First-principles data

| compound | system | theory | remark | result |
|---|---|---|---|---|
| m-hafnia | complex of a vacant hafnium site and a vacant oxygen site ($\mathrm{Va_{Hf}}$–$\mathrm{Va_{O}}$), at the O site with 3 Hf neighbors (average distance 2.08 Å), spin moment 0 μB in the 0 charge state and 1 μB in the -1 charge state, with the 0 charge state in a metastable structure | HISS | a lower electronic state was found; one charge is never the lowest (negative U); such values missed their lab check | relaxation energy in charge state 0, from the equilibrium geometry of charge state -1 3.71 eV; relaxation energy in charge state -1, from the equilibrium geometry of charge state 0 4.34 eV |
| arsenic-doped silicon cluster model SiF$_{3}$–AsH$_{2}$ undergoing Si–As bond cleavage by OH⁻ (aq) | 3 additional explicit water molecules, 1 M etchant, associative mechanism | ωB97M-V/C-PCM//B3LYP-D4 | this method missed its lab check | free energy of activation ΔG$_{act}$ (25 °C, max. rise from reactants or any prior minimum) 47.7 kJ mol⁻¹; log10 of the reaction rate per bond in 1/s from the Eyring equation at 25 °C with 1 M etchant 4.4 |